DFT results

gas-phase ion-pair formation e⁻ + GaH3(NCMe) → GaH3⁻ + MeCN⁺ + e⁻, NCMe: acetonitrile by r2SCAN-D4//ωB97X-D3(BJ) (remark: not checked against measurements) => thermochemical onset at 0 K 11.87 eV
P-4m2 phase of Si₃Ge with arsenic substituted for 1.56% of its germanium atoms (1.9×10²⁰ dopants per cm³), periodically doped ordered alloy, neutral impurities, r2SCAN cell parameters from before doping, excluding SOC by r2SCAN (remark: the same calculation in HSE06 missed its lab check) => theoretical shift in bandgap energy from the undoped to the doped crystal (host-like band edges) -0.031 eV
a 5-layer stack of BN in Ab Bc Cb Ba Ac stacking, sites lettered from the bottom, anions in capitals by LDA (remark: not checked against measurements; the LDA lacks long-range dispersion) => interlayer binding energy per unit area per interface 10.22 meV/Å²
Ta diffusion along the [12̄10] symmetric tilt boundary with a (101̄1) boundary plane in hcp Ru by RPBE (remark: the same calculation in r2SCAN missed its lab check) => migration energy of the Ta–vacancy pair on Ru sites along [12̄10] 1.78 eV, migration energy of the Ta–vacancy pair on Ru sites along [101̄2̄] 2.42 eV
gas-phase reaction SCl → S + Cl by CCSD(T)//PBE0-D3(BJ) (remark: not checked against measurements) => bond dissociation enthalpy (BDE) at 298 K 267.8 kJ mol⁻¹
hydroxylated α-cristobalite SiO₂(101) with 4.9 single silanols per nm², reaction O-AlEt2* + H2O + H2O → O-AlEt(OH)* + C2H6 + H2O (co-reactant's ligand exchange; following O-H* + AlEt3 → O-AlEt2* + C2H6; the grafted Al is bonded to one O and one OH of the surface), surface cell area 1.63 nm² by ωB97M-V//r2SCAN+rVV10 (remark: r2SCAN+rVV10 missed its lab check on barriers) => transition-state energy relative to the adsorbed state 0.83 eV, transition-state energy relative to the separated reactants -0.58 eV, reverse activation energy from the adsorbed products 2.46 eV, energetic span of the reaction path, desorption included (largest rise from any state to a later one) 1.18 eV
reaction Al(dmap)(CH3)* → Al(dmap)* + CH3* on Al/Ni-terminated NiAl(110), dmap: 1-dimethylamino-2-propoxide by rev-vdW-DF2 (remark: this method puts whole depositions too far uphill) => ΔE_rxn (species adsorbed separately) 0.81 eV
rutile germanium dioxide in #136, (F_{O}–As_{Ge}) defect complex, ground-state configuration in each charge state by DD-r2SCAN (remark: the pair may not be bound; its two charges lie on unlike sites or axes; not checked against measurements) => (+2/0) level relative to the valence band maximum 3.57 eV, rate of change with pressure of E_T − E_V for the (+2/0) level 25 meV/GPa, pressure coefficient of E_C − ε(+2/0) 27 meV/GPa
Si-site S at the coincidence heterointerface of CoSi₂(111) (Si termination) with Ti(0001), occupying the Si lattice site 0.9 Å from the boundary plane, 0.86 nm² of interface per impurity atom, 7:12 surface cell coincidence, in-plane misorientation 10.9°, Ti slab strained by -2.2% and -2.2% by r2SCAN (remark: not checked against measurements; an idealized interface, with no sites tried inside the Ti; the partner has distorted; the host has moments that may be an artifact; the interface was relaxed in a higher electronic state) => segregation energy relative to a substitutional site in bulk CoSi₂ (negative = favorable segregation) -1.30 eV
hydrogen interstitial defect in amorphous In-Ga-Zn oxide of metal composition In:Ga:Zn = 10:1:1, sample #3, 177 atoms by HSE06 (remark: a learned potential made the glass; the activation energy is too high, to judge by measurements) => E_m (long-range, from the deepest site), q = +1 1.35 eV
Sc substituting for Al at the Σ3 (112)[1-10] symmetric tilt grain boundary in L12 Al3Sc, 0.61 solute atoms/nm² by r2SCAN => minimum Sc-Al distance 2.88 Å, shortest scandium-scandium distance 2.99 Å, Bader-analysis charge state of the scandium solute (negative = electrons gained) 1.22 e, Δδ_n (normal expansion, relative to clean GB) 0.01 Å
InGaZnO₄ (IGZO) in #10, (Si_{Ga}–N_{O}) defect complex, Ga and Zn ordered in rows, charge +1, C1 symmetry, atom: the defect's Si, with 3 O and 1 N as neighbours by r2SCAN => highest single-atom vibrational wavenumber with all other atoms frozen 645 cm-1, Einstein-oscillator wavenumber ν̃_E for one atom vibrating along its second-stiffest axis in an otherwise rigid lattice 610 cm-1, single-atom vibrational frequency in the softest direction with all other atoms frozen 473 cm-1
ZB ZnS(110) at a coverage of 1 H₂S per top-layer Zn (2/3 as H₂S*, 1/3 as SH* + H*), band of the S-H stretch of SH2 bonded to Zn (the 3rd highest in wavenumber of 6 such; one mode per cell), 1.2 nm² supercell by PBEsol (remark: not checked against measurements) => infrared intensity I_⊥ (per cell, field perpendicular to the surface plane) 35 km/mol
Si-centred dangling bond with mixed Si₂Ge back-bonding in HfO₂/SiO₂/Si₀.₇₅Ge₀.₂₅(001) strained to Si, 0.4 Å into the Si0.75Ge0.25 from interface 1, the upper (001) face of Si0.75Ge0.25 against SiO2, total charge +1, reaction: Si-H + H in a bond of the channel → bare Si + H2 by HSE06 + transition-state theory with a kT/h prefactor (remark: one path at one site in one model; this method missed its lab check) => log10 k_r (s⁻¹, ZPE-corrected, T = 125 °C) 5.8, log10 k_r (s⁻¹, ZPE-corrected, T = 400 °C) 8.9
vacuum-separated HfO₂ (211) slab containing 5 cation planes and constructed from the antipolar orthorhombic structure (space group Pbca), indexed with a = 10.0 Å, b = 5.2 Å, c = 5.0 Å, clean slab biaxially strained by -1.5% by r2SCAN+rVV10 (remark: not checked against measurements) => in-plane σ_bulk parallel to the 7.14 Å cell edge at the same strain (σ > 0 in tension) -7.12 GPa, bulk in-plane stress normal to the 7.14 Å cell axis at the film's strain (negative if compressive) -7.29 GPa, absolute in-plane shear stress of the equally strained bulk along the 7.14 Å lattice vector 0.63 GPa, surface stress along the 7.14 Å cell edge (tensile positive) 4.49 N/m, tension-positive surface stress at right angles to the cell's 7.14 Å side 4.45 N/m, magnitude of the surface stress f_xy (x along the 7.14 Å cell edge) 0.27 N/m
InPtLa in #189, DFT-r2SCAN optimised crystal structure by PBEsol => ρλ along the a axis at constant λ 23.6 ×10⁻¹⁶ Ω m², ρ₀λ product along c (constant mean free path approximation) 13.6 ×10⁻¹⁶ Ω m², ρ·λ (constant-MFP model, with ρ taken as 3/Tr σ) 19.0 ×10⁻¹⁶ Ω m²
GaAs (gallium arsenide), Cᵢ, charge 0, spin 1, about Cs symmetry, nucleus: Ga with 1 C at 1.97 Å and 3 As at 2.43 to 2.54 Å, 1.97 Å from the atom with the most spin, the higher in isotropic coupling's size of 2 such by HSE06 => local spin population from Voronoi analysis 0.022 electrons, s-orbital spin population in the atom's PAW sphere 0.009 electrons, p contribution to the site's PAW-sphere spin magnetisation 0.004 electrons, d contribution to the site's PAW-sphere spin magnetisation 0.028 electrons
gadolinium and silicon co-doped monoclinic HfO₂ (P21/c) on 6.25% and 3.12% of cation sites respectively, with 1.56% of O sites vacant for charge compensation, fully relaxed Hf₂₉Gd₂SiO₆₃ supercell, one special quasi-random structure by r2SCAN+rVV10 => ρ 9.743 g/cc, effective polar phonon wavenumber 337 cm-1
adsorbed CH₂N on Co(0001) by RPBE//rev-vdW-DF2 (remark: the same calculation in rev-vdW-DF2 missed its lab check) => formation energy referenced to gas-phase CH₄, NH₃ and H₂ 1.87 eV
the gas-phase ion-pair formation e⁻ + GaMe2(NEt2) → GaMe2⁻ + NEt2⁺ (rearranged) + e⁻ by B2GP-PLYP-D3(BJ)//ωB97X-D3(BJ) (remark: not checked against measurements) => thermochemical onset at 0 K 7.60 eV
N diffusion along the Σ11 (113)[11̄0] symmetric tilt grain boundary in fcc Rh by PBEsol (remark: the same calculation in r2SCAN missed its lab check) => activation energy Q for diffusion parallel to [11̄0], incl. any defect formation 1.02 eV, activation energy Q for diffusion parallel to [332̄], incl. any defect formation 1.10 eV, activation energy in the easiest direction minus the bulk value -0.37 eV, activation energy in the easiest direction minus the bulk value, plus the segregation energy -0.85 eV
anatase TiO2 with 2 Ga for Ti and 2 interstitial Li in 8 formula units, lowest arrangement found, stress-free, space group P-1, the ideal anatase cell's axes a ≤ b, single domain at 0 K and fixed strain by PBEsol (remark: the same calculation in r2SCAN+rVV10 missed its lab check) => Tr(ε_static)/3 59.8, static dielectric constant along a 101, ε_b(0) 53.0, static dielectric tensor component ε_cc 25.3
sphalerite-structure AlN:(Mg,Zr) with 16.7 at.% Mg and 16.7 at.% Zr relative to all cations, fully relaxed Al₃₂Mg₈Zr₈N₄₈ supercell, one special quasi-random structure by LDA (remark: not checked against measurements) => total energy relative to the wurtzite structure 61.1 meV per formula unit
hydrogen interstitial close to the amorphous SiO₂/amorphous InGaZnO₄ interface, on the a-InGaZnO₄ side, 5.3 Å from interface 1, bonds: 1 O at charge +1, 1 Ga at charge -1, Fermi level at the valence band maximum of a-InGaZnO₄, chemical potential from H₂ molecules by r2SCAN (remark: one site in one model; not checked against measurements) => formation energy of the defect with charge q = +1 -2.00 eV, formation energy of the defect with charge q = -1 3.03 eV
Si(100)-2×1:H, with a single H on every dimer atom, reaction Si-H* + MoCl5 → Si-MoCl4* + HCl at a full inhibitor layer of butylphosphonic acid (bound by BuPO3H2 + H* → PC4H10O3* + H2; 5.1 per nm²), 1.18 nm² surface unit cell by r2SCAN+rVV10 (remark: not checked against measurements; a surface atom is drawn up, over an unknown barrier; from a constrained structure, not a true saddle; its electronic state is in doubt; other bonds change too) => transition-state energy relative to the separated reactants 3.41 eV, ΔE‡ (from the adsorbed state) 4.05 eV, inhibitor-induced shift in transition-state energy (inhibited minus uninhibited surface, each at its best site) 3.39 eV
CH₂(ads) → CH(ads) + H(ads) on the Mo(111) surface by rev-vdW-DF2 => TS C···H distance (bond cleavage) 1.43 Å, magnitude of the imaginary vibrational wavenumber at the saddle point, slab kept rigid 815 cm-1, Q_ads^TS (Bader, net) -1.07 e, zero-point energy correction to the forward activation energy -0.13 eV
gas-phase reaction HfF2Cl2 → HfF2Cl + Cl by a collision-limit estimate on PBE0-D3(BJ) (remark: not checked against measurements) => upper limit of log10 k∞ (k∞ in s⁻¹) at 200 °C -38.4, upper limit of log10 k∞ (k∞ in s⁻¹) at 300 °C -28.8, upper limit of log10 k∞ (k∞ in s⁻¹) at 400 °C -22.0
Nb₂N (diniobium nitride) in #162, Ag diffusion via vacancies, on the Nb sublattice, in a pair with one Nb vacancy by r2SCAN (remark: not checked against measurements) => solute–vacancy binding enthalpy at 0 K (positive when the pair is bound) 0.33 eV
amorphous In-Ga-Zn oxide (In:Ga:Zn = 3:1:2), O atom (bonded to 1 In, 1 Ga and 2 Zn; 3.94 Å from the defect) at interstitial H (charge -1; as H on metal; nearest metals Zn at 1.8 Å, In at 1.9 Å, Zn at 2.5 Å, In at 2.7 Å and Ga at 3.3 Å) by LAK on r2SCAN geometries (remark: such values missed their lab check; a learned potential made the glass; usually not the lowest form at this charge; includes a lasting rearrangement of the glass; the sign means little, as η is near 1) => ¹⁷O C_Q 1.89 MHz
Al in Fm-3m, cleavage through a sheet of Mg on Al sites in the (111) plane, 3.63 Mg per nm² or 1 per 4 primitive cells of the plane, neutral cell, cut between atomic planes 2.30 Å apart by r2SCAN (remark: this method missed its lab check) => segregation energy per Mg atom from the bulk to the relaxed fracture surface (negative for an embrittler) -0.31 eV, relaxed (W_sep − W_sep,pure)/W_sep,pure -9.7 %
surface decomposition of AlF₂I* to AlFI* + F* on the Al termination of Al₃Ta(110) by rev-vdW-DF2 (remark: this method missed its lab check; the top lies below the separated reactants or products) => intrinsic activation energy of the surface step, from the adsorbed reactant 0.75 eV, transition-state energy referenced to the vapor-phase reactant -1.77 eV
anatase titanium dioxide, Cu_{Ti}, charge 0, spin 3/2, about C2v symmetry, nucleus: O with 2 Ti at 1.92 Å and 1 Cu at 1.97 Å, 1.97 Å from the atom with the most spin by r2SCAN on HSE06 geometries (remark: a lower, rearranged state exists) => local spin population from Voronoi analysis 0.199 electrons